Within r2SCAN, BeMn2Si3 [I4_1md] is found to have a V/N of 10.5 A^3/atom.

LuNiSi3 [Cmmm] was studied in r2SCAN, where its V/N equals 15.6 A^3/atom.